Simulation summary

two-layer pseudowollastonite (CaSiO3) (space group C2/c) was studied in OFR2 (remark: doubtful: it includes the strain energy of another functional's geometry), where its ΔE_f equals -3.02 eV atom⁻¹. Experimentally, it has a formation enthalpy of -377.4 kcal/mol (α (pseudowollastonite), 298 K).
Al7 In1 Pt6 Si1 (space group P1) was studied in MACE-MPA-0 (machine-learned potential), where its ΔE_f equals -0.85 eV atom⁻¹.
Within SOGGA, Ba1 O6 W2 (space group P-31m) is found to have a ΔE_f of -2.24 eV atom⁻¹.
Within DFT (LDA), Bi1 O2 Zr2 (space group I4/mmm) (remark: doubtful: it includes the strain energy of another functional's geometry) is found to have a ΔE_f of -2.49 eV atom⁻¹.
In2 Mg1 Se2 Te2 (space group C2) was studied in mBEEF (remark: doubtful: it includes the strain energy of another functional's geometry), where its ΔE_f equals -0.71 eV atom⁻¹.
Within DFT-HSE06, Cd1 Mg2 Se4 Zn1 (space group I-42m) is found to have a ΔE_f of -1.11 eV atom⁻¹.
Within PET-MAD-S 1.6 (machine-learned potential), a sheet of Ga2SnI6 (space group R3) (1 layer) (remark: doubtful: it includes the strain energy of another functional's geometry) is found to have a ΔE_f of -0.70 eV atom⁻¹.
Ba1 Ca1 Sn1 (space group Pnma) was studied in MACE-MPA-0 (machine-learned potential), where its ΔE_f equals -0.69 eV atom⁻¹.
Within vdW-DF, Pd3 S8 V2 (space group P-3m1) (remark: doubtful: it includes the strain energy of another functional's geometry) is found to have a ΔE_f of -0.67 eV atom⁻¹.
Within DFT-PBEsol, Ba3 Pb5 (space group Cmcm) is found to have a ΔE_f of -0.56 eV atom⁻¹.
Ca2 Ge1 P2 (space group Cmc2_1) was studied in DFT-HSE06 (remark: doubtful: it includes the strain energy of another functional's geometry), where its ΔE_f equals -0.86 eV atom⁻¹.
Ir1 La1 P2 Ru1 (space group P4/nmm) was studied in DFT-r2SCAN, where its ΔE_f equals -1.16 eV atom⁻¹.
Within DFT-HSE06, Ge1 Rh5 Si2 (space group Pbam) is found to have a ΔE_f of -0.85 eV atom⁻¹.
Within r²SCAN+D3(BJ), an isolated sheet of Cu2 S5 Sb2 (space group C2/m) (1-layer-thick film) is found to have a ΔE_f of -0.21 eV atom⁻¹.
Hf1 Si2 (space group P6_222) was studied in PET-OMAD-S (machine-learned potential), where its ΔE_f equals -0.59 eV atom⁻¹.
Within vdW-DF2, Cu1 Ni2 P3 V18 (space group P3) (remark: doubtful: it includes the strain energy of another functional's geometry) is found to have a ΔE_f of -0.18 eV atom⁻¹.